First-principles data

a-Al2O3 with a surface OH coverage of 7.2 per nm², reaction C2H5O* + H2 → C2H6O + H* at a full inhibitor layer of iodoethane (bound by EtI + H* → C2H5* + HI; 4.5 per nm²), supercell area 1.11 nm², p_gas = 10 Pa; transition-state theory on optB88-vdW//r²SCAN+rVV10 (remark: r2SCAN+rVV10 missed its lab check on layers' densities and losses; a lower path may exist; one patch of a glass that a learned potential made; the slab has a lower form); Arrhenius activation energy of the reaction from the adsorbed state (250 °C): 1.75 eV; log10 of the rate constant of the reaction from the adsorbed state in s⁻¹ (250 °C): -6.8; log10 of the reverse rate constant in s⁻¹ (250 °C): 12.6; log10 of the reaction probability per collision (250 °C): -19.6
amorphous Si3N4 with surface densities of 4.3 NH2 and 4.3 NH per nm², reaction N-H* + SiMe3(OMe) → N-SiMe3* + MeOH (SiMe3(OMe) = methoxytrimethylsilane), supercell area 1.16 nm², p_gas = 10 Pa; transition-state theory on optB88-vdW//r²SCAN+rVV10 (remark: r2SCAN+rVV10 missed its lab check on sticking probabilities; a higher saddle may lie on the way; its edge-sharing tetrahedra may be unusually reactive; one patch of a glass that a learned potential made; the slab has a lower form); Arrhenius activation energy of the reaction from the adsorbed state (250 °C): 1.30 eV; log10 of the rate constant of the reaction from the adsorbed state in s⁻¹ (250 °C): -2.2; log10 of the reverse rate constant in s⁻¹ (250 °C): 3.9; log10 of the reaction probability per collision (250 °C): -12.6
a-SiO2 with a surface OH coverage of 4.1 per nm², reaction Ru(chd)(CO)3 → Ru(chd)(CO)2* + CO (Ru(chd)(CO)3 = tricarbonyl(1,3-cyclohexadiene)ruthenium) at a full inhibitor layer of acetic acid (bound by AcOH + OH* → C2H3O2* + H2O; 3.4 per nm²), less one molecule per cell,, supercell area 1.45 nm², p_gas = 10 Pa; transition-state theory on HSE06-D3(BJ)//r²SCAN+rVV10 (remark: not checked against measurements; one patch of a glass that a learned potential made; the slab has a lower form; with estimated vibrations); Arrhenius activation energy of the reaction from the adsorbed state (250 °C): 1.58 eV; log10 of the rate constant of the reaction from the adsorbed state in s⁻¹ (250 °C): -1.0; log10 of the reverse rate constant in s⁻¹ (250 °C): 11.2; Arrhenius activation energy of desorption of the gaseous product (250 °C): 0.13 eV; log10 of the rate constant of desorption of the gaseous product in s⁻¹ (250 °C): 12.2; log10 of the reaction probability per collision (250 °C): -13.4
bare Ru(0001), reaction Hf(NMe2)4 → C8H23HfN4* + H* (by C-H scission; Hf(NMe2)4 = tetrakis(dimethylamido)hafnium) at a full inhibitor layer of isopropanol (bound by iPrOH → C3H7O* + ½ H2; 3.8 per nm²), 1.57 nm² cell, gas at 10 Pa; transition-state theory on optB88-vdW//r²SCAN+rVV10 (remark: not checked against measurements; an unconfirmed saddle; the inhibitors move aside, over an unknown barrier; with estimated vibrations); Arrhenius activation energy of the reaction from the adsorbed state (250 °C): 1.10 eV; log10 of the rate constant of the reaction from the adsorbed state in s⁻¹ (250 °C): -1.9; log10 of the reverse rate constant in s⁻¹ (250 °C): 7.3; log10 of the reaction probability per collision (250 °C): -14.6
TiN(111) surface with 1 ML of F at the lattice positions of the next N layer, reaction F* + H2 → H* + HF, supercell area 0.93 nm², p_gas = 10 Pa; transition-state theory on r²SCAN+rVV10 (remark: this method missed its lab check on barriers); Arrhenius activation energy of the reaction from the adsorbed state (250 °C): 1.76 eV; log10 of the prefactor of the reaction from the adsorbed state in s⁻¹ (250 °C): 8.8; log10 of the rate constant of the reaction from the adsorbed state in s⁻¹ (250 °C): -8.2; log10 of the reverse rate constant in s⁻¹ (250 °C): 12.7; log10 of the reaction probability per collision (250 °C): -20.0
clean W(110) surface, reaction [C4H9O3P]H* + MoO2Cl2 → [C4H9O3P]MoOCl2(OH)* at a full inhibitor layer of butylphosphonic acid (bound by BuPO3H2 → PC4H10O3* + ½ H2; 5.4 per nm²), less one molecule per cell,, supercell area 1.48 nm², p_gas = 10 Pa; transition-state theory on r²SCAN+rVV10 (remark: not checked against measurements; from a constrained structure, not a true saddle; its electronic state is in doubt; the adsorbed precursor is ionized, so this holds only at about one per cell; the reference layer relaxed to a lower form; the top may be a constrained point on the way into the layer; with estimated vibrations); Arrhenius activation energy of the reaction from the adsorbed state (400 °C): 0.44 eV; log10 of the prefactor of the reaction from the adsorbed state in s⁻¹ (400 °C): 12.2; log10 of the rate constant of the reaction from the adsorbed state in s⁻¹ (400 °C): 8.9
a-HfO2 with a surface OH coverage of 6.7 per nm², reaction O-H* + HfCp(NMe2)3 → O-Hf(C5H5)(NMe2)2* + HNMe2 (HfCp(NMe2)3 = (cyclopentadienyl)tris(dimethylamido)hafnium) at a full inhibitor layer of (dimethylamino)trimethylsilane (bound by SiMe3(NMe2) + H* → SiC3H9* + C2H7N; 2.5 per nm²), less one molecule per cell,, supercell area 1.19 nm², p_gas = 10 Pa; transition-state theory on optB88-vdW//r²SCAN+rVV10 (remark: not checked against measurements; one patch of a glass that a learned potential made; with estimated vibrations); Arrhenius activation energy of the reaction from the adsorbed state (250 °C): 0.63 eV; log10 of the rate constant of the reaction from the adsorbed state in s⁻¹ (250 °C): 4.3; log10 of the reaction probability per collision (250 °C): -5.6